First-principles data

compound, space group, functional, ΔEf [eV/atom]
Ti2Pt3S2Se8, P-3m1, PBE+D3(BJ), -0.7